Computed values

formula & symmetry & functional & net magnetic moment μ [μB per atom] \\
\hline
La$_2$SrSe$_4$ & I-42d, no. 122 & r²SCAN+rVV10 & 0.0 \\
Ga$_3$InSe$_4$ & P3m1, no. 156 & r²SCAN+rVV10 & 0.0 \\